- 5-atom aluminum cluster adsorbed on the α-cristobalite SiO₂(101) surface bearing 2.4 trimethylsiloxy and 2.4 OH groups per nm², most stable of the structures adsorbed flat: r2SCAN+rVV10 (remark: the flat form isn't level) shortest Al-Al distance within the cluster 2.49 Å, shortest distance to a surface H atom 3.21 Å, net Hirshfeld spin moment on the cluster 1.1 μB, adhesion energy against the free cluster frozen in this shape (positive if bound) 0.41 eV